ZrSiO4 (I41/amd), Ta on Si's site by DFT-r2SCAN → nearest-neighbor Ta-O distance (charge state -3) 1.89 angstrom, Ta dopant offset from the lattice site at q = -3 0.26 angstrom
YAG (Y3Al5O12) (Ia-3d), interstitial Ta by DFT-r2SCAN (remark: this charge state isn't settled) → nearest-neighbor Ta-O distance (charge state 0) 1.93 angstrom
ordered Hf$_{0.5}$Zr$_{0.5}$O$_{2}$ (No. 4), tantalum-on-zirconium substitution, an ordered alloy by DFT-r2SCAN → nearest-neighbor Ta-O distance (charge state -3) 2.02 angstrom, Ta dopant offset from the lattice site at q = -3 0.79 angstrom
alpha-NbO2 (I41/a), interstitial Ta by DD-RSH-CAM (remark: this charge state isn't settled) → nearest-neighbor Ta-O distance (charge state +3) 2.10 angstrom, nearest-neighbor Ta-O distance (charge state +1) 2.10 angstrom